{"formula": "SrLa2WO7", "sg": "P21/c, no. 14", "xc": "r2SCAN+rVV10", "magnetic moment per atom [μ_B/atom]": 0.0}
{"formula": "SrAu2SnS4", "sg": "I222, no. 23", "xc": "r2SCAN", "magnetic moment per atom [μ_B/atom]": 0.0}
{"formula": "orthorhombic perovskite calcium manganite(120) surface", "xc": "r2SCAN+U+rVV10", "E_surf [J/m²]": 1.8}
{"formula": "Cu16Cd7FeSn8Te16S16", "sg": "Fmm2, no. 42", "xc": "r2SCAN+rVV10", "B0 [GPa]": 61}
{"formula": "Ga2O3", "sg": "Pbcn", "xc": "r2SCANh", "formation energy per atom [eV/atom]": -2.0, "experimental value": "Ga2O3 (C2/m): formation enthalpy = -2.257 eV/atom (298.15 K)"}
{"formula": "rock-salt lanthanum arsenide(100) surface", "xc": "r2SCAN", "remark": "on (100), N next to La, H to As and La", "kinetic barrier to dissociation of surface-bound NH3 with the r2SCAN meta-GGA [eV]": 1.35, "kinetic barrier to dissociative adsorption of NH3 gas with the r2SCAN meta-GGA [eV]": 0.63, "E_ads(dissociated NH3, adjacent fragments, r2SCAN) [eV]": 0.61, "transition-state (TS) energy for NH3 splitting at the r2SCAN level [eV]": 0.634}
{"formula": "CuAl5O8", "sg": "F-43m, no. 216", "xc": "r2SCAN+rVV10", "magnetic moment per atom [μ_B/atom]": 0.0}
{"formula": "ZrTaTe4", "sg": "P-3m1", "xc": "r2SCAN+D4", "mean atomic volume [Å³ per atom]": 29}
{"formula": "WO(SO4)2", "sg": "P21/c, no. 14", "xc": "r2SCAN+rVV10", "formation energy per atom [eV/atom]": -1.6}
{"formula": "ZB indium phosphide", "case": "lithium replacing indium", "xc": "the study of a defect (r2SCAN+rVV10, against HSE06's band edges)", "ΔHf of the defect at EF = E_VBM + Eg/2 in its most favorable growth limit [eV]": 1.77}
{"formula": "carbon subsulfide (C3S2)", "sg": "Cmce, no. 64", "case": "(001)-oriented surface", "xc": "r2SCAN+rVV10", "ionization potential (IP) [eV]": 6.0}
{"formula": "Mg3ZnS4", "sg": "P-43m", "xc": "HSE06", "calculated band gap Eg [eV]": 4.1}
{"formula": "Sc2HfN2", "sg": "R-3m", "xc": "r2SCAN", "shear elastic modulus [GPa]": 69, "E [GPa]": 178}
{"formula": "YNiC2", "sg": "Amm2", "xc": "r2SCAN", "formation energy per atom [eV/atom]": -0.4}
{"formula": "Na6GaAs3", "sg": "P-1, no. 2", "xc": "r2SCAN+rVV10", "B0 [GPa]": 27}
{"formula": "Hf5N4", "sg": "C2/m, no. 12", "xc": "r2SCAN", "mean atomic volume [Å³ per atom]": 13}